First-principles data

crystal & space group & theory & average volume per atom [Å³/atom] \\
\hline
HfSr2GeO6 & C2/m & r2SCAN+rVV10 & 12.2 \\
Ir3Si & P4/mmm & r2SCAN & 13.7 \\
CrMn3O6 & Ia-3 & PBE0 & 10.3 \\
Mn3ThN4 & I-42m & r2SCAN & 11.9 \\